Calculated properties

WS2, recoiling S atom, 2H polytype, bonded to 3 W, 150-atom cell at 0 K, at r2SCAN+rVV10's lattice, kicked along [0.7 0.3 -1 0.48], 31° from pointing at a bonded neighbour, on a line that passes 0.8 Å from the S atom 4.4 Å ahead, one trajectory after a recoil of 56.3 eV | HSE06 on r2SCAN geometries (remark: not checked against measurements) | trajectory maximum of E_pot − E_pot(perfect crystal) 41.76 eV
initially bare Ir(100), after adsorbing 3.4 Br per nm², reaction 1/2 Br2(g) → Br(surface), 1.18 nm² cell | r2SCAN+rVV10 (remark: this method missed its lab check) | integral reaction energy at this coverage, averaged from zero coverage -2.30 eV | mean energy of reaction for raising the coverage from 0.9 per nm² to this value -2.28 eV
a Si vacancy near the interface of Si3N4 on Si(001), 9.3 Å into the Si from interface 1, at a site bonded to 4 Si, Fermi level at the VBM of Si, against Si | HISS (remark: one site in one model; the defect moves or rebonds away from this site; the carrier is trapped on other atoms nearby; not checked against measurements) | ΔEf, charge state -2 6.85 eV
gas-phase dissociative electron attachment e⁻ + NiCp(OH) → NiCp⁻ + OH | CCSD(T)//ωB97X-D3(BJ) (remark: not checked against measurements; a ground state's spin is unsure) | thermochemical threshold at 0 K 3.37 eV
diamond cubic Si in Fd-3m, carbon in an interstitial position next to substitutional platinum, N↑ − N↓ equivalent to 1 μB at q = +1 and 0 μB at q = 0, higher-lying local minimum at q = +1 | hybrid DFT (HSE06) (remark: the same atoms are lower as another defect; the spin is unsure; such values missed their lab check) | PL FWHM (0 K, electron capture, initial charge +1) 0.10 eV
m-HfO2, copper in an interstitial position next to yttrium incorporated on the hafnium sublattice, charge -1, spin 1/2, about C1 symmetry, nucleus: Hf with 7 O at 2.08 to 2.27 Å and 1 Cu at 2.70 Å, 2.7 Å from the atom with the most spin | DD-PBE0 on HSE06 geometries (remark: this charge is never the stable one) | ∫(ρ↑ − ρ↓) dV over the atom's Voronoi cell 0.115 electrons
F-modified MgO(100) (O → 2 F, 5.7 per nm²), initially bare, recoil ejection of MgF from the surface, 16.85 eV recoil along the outward surface normal applied to MgF as a unit, bridging ligands included, 1 Mg-O, 3 Mg-F and 2 F-Mg surface bonds, Mg 0.16 Å beneath the topmost atom, 1.41 nm² supercell, T = 0 K, single MD trajectory | r2SCAN molecular dynamics | instantaneous restoring force experienced by the MgF moiety at time 6.25 fs 2.65 eV/Å | instantaneous restoring force experienced by the MgF moiety at time 12.56 fs 3.76 eV/Å | instantaneous restoring force experienced by the MgF moiety at time 18.97 fs 4.20 eV/Å | instantaneous restoring force experienced by the MgF moiety at time 25.47 fs 3.79 eV/Å | instantaneous restoring force experienced by the MgF moiety at time 33.14 fs 3.20 eV/Å | instantaneous restoring force experienced by the MgF moiety at time 41.96 fs 2.84 eV/Å
In2O3 with an amorphous structure, In atom (bonded to 6 O; 3.70 Å from the defect) at interstitial H (charge +1; as a hydroxyl; nearest metals In at 2.6 Å, In at 2.7 Å, In at 2.7 Å, In at 2.9 Å and In at 2.9 Å) | LAK on r2SCAN geometries (remark: such values missed their lab check, which had only other elements; a learned potential made the glass; the sign means little, as η is near 1) | ¹¹⁵In quadrupolar coupling constant C_Q 119 MHz
rutile SnO2 in P42/mnm, Y on Sn's site, charge 0, spin 1/2, about Cs symmetry, nucleus: Sn with 6 O at 1.99 to 2.15 Å, 2.15 Å from the atom with the most spin | DD-PBE0 on HSE06 geometries (remark: the isotropic part lacks core polarization) | a_iso(¹¹⁹Sn) 105 MHz | anisotropic ¹¹⁹Sn hyperfine coupling constant b (A∥ = a + 2b) 5.27 MHz
gaseous Ga(OEt)2, name: diethoxogallium | G0W0@ωB97X-D3(BJ)//ωB97X-D3(BJ) (remark: not checked against measurements) | ionisation energy of occupied level 1, counted from the highest, degenerate levels grouped 8.3 eV | ionisation energy of occupied level 2, counted from the highest, degenerate levels grouped 10.1 eV | ionisation energy of occupied level 3, counted from the highest, degenerate levels grouped 10.3 eV | ionisation energy of occupied level 4, counted from the highest, degenerate levels grouped 10.6 eV | ionisation energy of occupied level 5, counted from the highest, degenerate levels grouped 10.9 eV | ionisation energy of occupied level 6, counted from the highest, degenerate levels grouped 11.1 eV
AbC AbC-stacked PtSSe/ZrS2 heterobilayer with PtSSe on top, ordered S-Pt-Se from the bottom, registry given bottom first, anions in caps, strained to a shared lattice constant a | HSE06-D3(BJ) on r2SCAN+rVV10 geometries (remark: not checked against measurements) | electrostatic potential difference (vacuum above minus vacuum below) 662.8 mV
amorphous-phase Y2Si2O7, reaction Y-O + NH3 → Y-NH2 + H-O of one molecule with one Y-O bond, at one typical 2.3 Å bond of the attacked YO7 unit, leaving-group O attached to 1 Si and 3 Y, its other bonds at 98°, 105° and 129° to this one | r2SCAN+rVV10 (remark: a learned potential made the glass) | ΔZPE of the pre-reaction complex (vs. free molecule + bare glass) 0.14 eV
one cadmium atom on free-standing monolayer 1H-TaS2 with oxygen in place of one sulfur of the upper face | RPBE on rev-vdW-DF2 geometries (remark: the same calculation in r2SCAN+rVV10 missed its lab check) | E_sheet + E_free atom − E_sheet+atom at the most stable site 0.02 eV | saddle-point energy for passing through, measured from the free-atom limit 3.88 eV | energy at the most stable site relative to an adatom on the pristine sheet -0.01 eV | transition-state energy for passing through the sheet, relative to an adatom on the pristine sheet 3.89 eV
non-crystalline In-Ga oxide of metal composition In:Ga = 3:1, O atom (bonded to 2 In and 1 Ga at 1.95 to 2.08 Å), pristine, quenched model 5 | DFT (r2SCAN) (remark: such values missed their lab check; a learned potential made the glass) | electric quadrupole coupling constant C_Q of the O-17 nucleus 5.54 MHz | EFG tensor asymmetry 0.65
amorphous-phase LaAlO3, reaction Al-O + CH3OH → Al-OCH3 + H-O of one molecule with one Al-O bond, at one 1.72 Å bond picked for a low transition state, with the attacked Al bonded to 4 O, and the leaving O to 1 Al and 2 La at angles of 103° and 143° to the bond, with the molecule beside it, before it reacts | r2SCAN+rVV10 (remark: a learned potential made the glass; other bonds change too) | net Bader charge of the aluminum atom under attack 2.46 e | atoms-in-molecules (AIM) net charge of the leaving oxygen -1.49 e | q_Bader(O of the molecule) -1.25 e | Bader charge q(H) of the transferred atom 0.66 e
cubic Sc2O3 in Ia-3, F on O's site, net spin 0 μB at charge +1 and 1 μB at charge 0 | HISS | ΔQ (+1/0) 2.27 amu^½ Å | ΔR_max between charge states +1 and 0 0.21 Å